Computed values

| Crystal | Symmetry | Method | ⟨d⟩ from the Li site to its 2 NNs [angstrom] |
|---|---|---|---|
| Li2PbO2 | C2/c | PBE | 1.854 |